First-principles data

We ran r²SCAN on HSE06 geometries on O at an interstitial site adjacent to a substitutional Pt dopant (O_i–Pt_Si) in silicon-I (charge -1, spin 1/2, about Cs symmetry, nucleus: Pt with 4 Si at 2.29 to 2.34 Å, part of the defect and with the most spin) (remark: sensitive to the k-mesh) and found that its site spin magnetisation (Voronoi-cell integration) is 0.196 electrons.